Simulation summary

Y3AlO6 (Cmc21) by G0W0 with spin-orbit coupling => computed band gap 6.7 eV
Cd3TeS2 (Cmc2_1) by a calculation of effective masses (r2SCAN on HSE06's structure, without spin-orbit coupling) => holes' distance to the next band at their edge 0.01 eV
Ca3CuNi4(SO4)8 (100) (P-1) by r2SCAN+U => ionization energy 7.0 eV
praseodymium uranium telluride PrUTe6 (Amm2) by r2SCAN+rVV10 => density 7.60 g/cm³, energy above competing phases -9 meV/atom, states at Fermi level 0.46 per eV per atom
LiZr2(AsO4)3 (R-3c) by r2SCAN+rVV10 => formation energy -2.3 eV/atom
ScHfSn (P4/nmm), (001) surface by r2SCAN => work function 3.5 eV
zinc gallium vanadium nitride Zn2GaVN4 (I-4) by r2SCAN => net magnetic moment 0.0 μB/atom
magnesium indium tin oxide MgIn2SnO6 (R3) by an optimally tuned hybrid (PBE-based, with a spin-orbit correction) => computed excess of the least direct gap over the band gap, by the optimally tuned hybrid 0.06 eV
Y16CuSe15S16 (P1) by r2SCAN => net magnetic moment 0.0 μB/atom
mercury iridium oxide Hg2Ir2O7 (Fd-3m) by r2SCAN (remark: the magnetic order is undecided) => net magnetic moment 0.1 μB/atom
bismuth indium telluride BiIn4Te3 (I4/mmm), F(i) defect by r2SCAN+rVV10 => binding energy of one added F atom 2.29 eV, volume that one added F atom takes up 17.5 Å³, change of the cell's net moment with one F atom added 0.00 μB
MgHg2Se2S (Cmc21) by the study of doping limits (r2SCAN+rVV10, against HSE06's band edges) => n-type doping limit below the conduction-band bottom -0.45 eV, p-type doping limit above the valence-band top 0.22 eV, lower doping limit -0.45 eV
intermetallic Hf2VFeAl2 (Cmcm) by r2SCAN => density 8.70 g/cm³, energy above competing phases 46 meV/atom, cohesive energy 5.23 eV/atom, states at Fermi level 0.72 per eV per atom
B11 TiAg (001) by r2SCAN (remark: on (001), next to Ag) => barrier to splitting adsorbed H2O in r2SCAN 1.32 eV, barrier to splitting gaseous H2O in r2SCAN 1.07 eV, transition-state energy for splitting H2O in r2SCAN 1.067 eV
ZrSi2O6 (C2/c) by G0W0@r2SCAN => computed band gap by G0W0 8.28 eV
intermetallic HfMo2 (P6_3/mmc) by r2SCAN => computed band gap 0.0 eV; vs measured: band gap 0 eV (hP24 (Ni2Mn type), a metal, no gap)